DFT results

1. Ti5O8 [#146]: r²SCAN+U heat of formation -3.2 eV/atom
2. rutile FeO2, double counting: fixed, bands: pbesol, kelvin: 600: PBEsol+DMFT at 600 K with a fixed double counting, paramagnetic energy gap from paramagnetic DMFT 0.0 eV, maximum persistent local magnetic moment along one axis in the paramagnetic state (DMFT) 2.85 μB, largest instantaneous local magnetic moment along one axis from DMFT 3.13 μB
3. tau4-FeAl3Si2 [#60]: DFT (r2SCAN) density ρ 3.76 g/cm³, energy above the lowest-energy combination of other phases 16 meV atom⁻¹, cohesive energy E_c 4.28 eV/atom, density of states at the Fermi energy 0.29 per eV per atom
4. NbPTe3Se [P-1]: r²SCAN+rVV10 heat of formation -0.4 eV/atom
5. Bi2Sb2TeSe5 [#6]: r²SCAN+rVV10 bulk modulus K 33 GPa
6. Mn5AgGe4 [#148]: DFT (r2SCAN) density ρ 7.34 g/cm³, energy above the lowest-energy combination of other phases 63 meV atom⁻¹, cohesive energy E_c 3.55 eV/atom, density of states at the Fermi energy 0.43 per eV per atom
7. BeCN2 [#9]: hybrid DFT (HSE06) computed energy gap 2.4 eV
8. Cr4CoAlB4 [#25], (110)-oriented surface: DFT (r2SCAN) E_surf 2.7 J/m^2
9. TlOsO3 [#163]: DFT (r2SCAN) shear elastic modulus 19 GPa, Young's modulus 47 GPa
10. Mn3HTe2Br [P2221]: r²SCAN+rVV10 maximum atomic magnetic moment μ_max 4.24 μB, volume magnetization μ_0M 0.00 T, energy change from FM to the most stable non-FM ordering -245 meV per magnetic atom
11. GeV2S4 [#164], (01-11)-oriented surface: DFT (r2SCAN) (remark: may be polar) E_surf 0.6 J/m^2
12. MgOs2O6 [#146]: hybrid DFT (HSE06) magnetic moment per atom 0.0 μB per atom
13. Li2MgZnP2 [#115]: LAK density ρ 2.71 g/cm³, energy above the lowest-energy combination of other phases 13 meV atom⁻¹
14. Ga2RuO6 [#14]: DFT (r2SCAN) (remark: the magnetic order is undecided) maximum atomic magnetic moment μ_max 0.94 μB, volume magnetization μ_0M 0.00 T
15. ScMoSbO6 [P-1]: r²SCAN+rVV10 V/N 19 Å3/atom
16. Cs2TlMnCl6 [#225]: r²SCAN+rVV10 V/N 30 Å3/atom